Calculated properties

The neutral point defect V_Mn in tetragonal MnAgAl2 in P4/mmm (32-atom cell, from the pure elements) was studied in DFT (r2SCAN), where its defect formation energy equals 1.29 eV.
Within hybrid DFT (HSE06), cubic Pd4Al in P213 is found to have a density of electronic states g(E) within roughly 0.4 eV on either side of the Fermi level of 0.352 states/eV per atom.
monoclinic Mg3Hf2TiN6(100) in C2/m (6.6 Å film) was studied in r²SCAN+D3(BJ)+SOC, where its electron affinity χ equals 2.87 eV.
Within r²SCAN+D3(BJ), the point defect Cl_S (next to 3 Nb) in trigonal NbPtS4 in P-3m1 (1 in 16) is found to have a density of electronic states g(E) within roughly 0.4 eV on either side of the Fermi level of 0.305 states/eV per atom.
I substituting for Se in Rh2AgSe4 in I41/amd (1 in 16) was studied in r²SCAN+SOC (remark: doubtful: it includes the strain energy of another functional's geometry), where its substitutional energy equals 0.22 eV.
orthorhombic Ni2CuAl4(010) in Amm2 (6.9 Å film) was studied in MS1, where its density of electronic states g(E) within roughly 0.2 eV on either side of the Fermi level equals 0.451 states/eV per atom.
Within hybrid DFT (HSE06), the neutral point defect Zr_Te in a sheet of zirconium monotelluride (ZrTe) (36-atom cell) (remark: doubtful) is found to have an electron affinity χ of 3.63 eV.
In3BiSb2S6 in Cm was studied in DFT (LDA), where its enthalpy of formation equals -0.35 eV per atom.
Within revTPSS, trigonal ordered Sc0.25In0.25Al0.5N(11-20) in P3m1 (8.3 Å film) (remark: doubtful: it includes the strain energy of another functional's geometry) is found to have a surface energy per unit area of 1.41 J/m².
Within r²SCAN+D3(BJ), an atomically thin sheet of monoclinic Ta2WS5Se in Cm (1 layer) is found to have an energy of cleavage of 0.47 J/m².
Within DFT (LDA), the neutral point defect V_Te (3-fold site) in orthorhombic Ga5As3Te3 in Pmm2 (66-atom cell, from the pure elements) (remark: doubtful: it includes the strain energy of another functional's geometry) is found to have a defect formation energy of 2.43 eV.
rhombohedral MgNi4P2(11-20) in R-3m (9.4 Å film) was studied in HSE12, where its calculated band gap E_g equals 0.00 eV.
Within DFT-PBEsol, trigonal Ca2Pt6Si3 in P31m is found to have a density of electronic states g(E) within roughly 0.4 eV on either side of the Fermi level of 0.393 states/eV per atom.
tetragonal Sr2TeH2 in I4/mmm was studied in DFT-PBEsol, where its compression modulus equals 39 GPa.
Within r²SCAN+D3(BJ), orthorhombic SrAuZn in Pnma is found to have a mean atomic volume of 23.1 Å³/atom.
Within hybrid DFT (HSE06), orthorhombic Ca2CdAsSb in Cmc21 is found to have a calculated minimum direct band gap of 1.323 eV.